DFT results

Calculations on Ba1 Ca1 O2 (space group P4/mmm, tetragonal) with DFT (r2SCAN) yield a θD^el of 402.4 K. With DFT-PBEsol, we obtain for VRu4Ge3 (space group I4/mmm) a θD^el of 423.2 K. With PET-MAD-S 1.6 (machine-learned potential), we obtain for Ge1 Ir3 Si2 Ti3 (space group P-6, hexagonal) a θD^el of 398.2 K. Calculations on Y2CuGa (space group P4/mmm) with DFT-PBEsol yield a θD^el of 300.0 K. Calculations on Li2AgAsSe4 (space group I-42m) with DFT (r2SCAN) yield a θD^el of 185.0 K. With DFT-PBEsol, we obtain for Ag4 Au5 In2 (space group Pbam, orthorhombic) a θD^el of 167.4 K. With SevenNet-l3i5 (machine-learned potential), we obtain for Ba1 Lu4 O9 Sr2 (space group R32, rhombohedral) a θD^el of 361.7 K. Calculations on B1 C1 Co5 Ga1 (space group Imm2, orthorhombic) with DFT (r2SCAN) (remark: doubtful) yield a θD^el of 515.2 K. With DFT-PBEsol, we obtain for Hf2 Mg1 Zr1 (space group P4mm, tetragonal) a θD^el of 253.1 K. With DFT-PBEsol, we obtain for Cs4 Hg1 P2 (space group R-3m, rhombohedral) a θD^el of 115.3 K. Calculations on Ge1 Nb1 Pd1 (space group Pnma, orthorhombic) with PET-OMat-S (machine-learned potential) yield a θD^el of 361.2 K. Calculations on Ga1 Ir2 Zn1 (space group Cmmm, orthorhombic) with DFT-PBEsol yield a θD^el of 359.4 K.